First-principles data

- Sr2BeO3 (strontium beryllium oxide) [Cmce]: r2SCAN number of 2p electrons per oxygen atom in filled states 5.2, oxygen 2p band centre (filled states only, valence band top at zero) -1.45 eV
- Y-Pd-Ga compound YPd5Ga7 [Imm2]: r2SCAN number of 4p electrons per gallium atom in filled states 2.1, occupied Ga 4p band centre relative to E_F -3.71 eV
- PtSb2 (platinum antimonide) [Pnnm]: r2SCAN number of 5d electrons per platinum atom in filled states 8.9, occupied Pt 5d band centre relative to E_F -4.35 eV, number of 5s electrons per antimony atom in filled states 1.7, occupied Sb 5s band centre relative to E_F -9.79 eV, number of 5p electrons per antimony atom in filled states 3.3, occupied Sb 5p band centre relative to E_F -3.68 eV
- Ca3Pd4Si4 (calcium palladium silicide) [I-43m]: r2SCAN number of 4d electrons per palladium atom in filled states 9.3, occupied Pd 4d band centre relative to E_F -4.19 eV, number of 3p electrons per silicon atom in filled states 3.2, occupied Si 3p band centre relative to E_F -3.07 eV
- C4H16B2N2 [P-1]: r²SCAN+rVV10 number of 2p electrons per carbon atom in filled states 3.2, carbon 2p band centre (filled states only, valence band top at zero) -4.62 eV, number of 1s electrons per hydrogen atom in filled states 0.8, hydrogen 1s band centre (filled states only, valence band top at zero) -4.04 eV, number of 2p electrons per boron atom in filled states 2.1, boron 2p band centre (filled states only, valence band top at zero) -2.40 eV
- Ce4CO3 [R-3m]: r2SCAN number of 5d electrons per cerium atom in filled states 1.8, occupied Ce 5d band centre relative to E_F -3.02 eV, number of 4f electrons per cerium atom in filled states 1.1, occupied Ce 4f band centre relative to E_F -0.71 eV, number of 2p electrons per carbon atom in filled states 3.0, occupied C 2p band centre relative to E_F -1.64 eV
- Ba2CuZn [Amm2]: r2SCAN number of 5p electrons per barium atom in filled states 6.0, occupied Ba 5p band centre relative to E_F -14.39 eV, number of 3d electrons per copper atom in filled states 9.9, occupied Cu 3d band centre relative to E_F -2.89 eV, number of 3d electrons per zinc atom in filled states 10, occupied Zn 3d band centre relative to E_F -7.40 eV
- VRbOF3 [Pbam]: r²SCAN+U number of 4p electrons per rubidium atom in filled states 6.0, rubidium 4p band centre (filled states only, valence band top at zero) -9.43 eV, number of 3d electrons per vanadium atom in filled states 2.9, vanadium 3d band centre (filled states only, valence band top at zero) -3.24 eV, number of 2p electrons per oxygen atom in filled states 4.6, oxygen 2p band centre (filled states only, valence band top at zero) -3.06 eV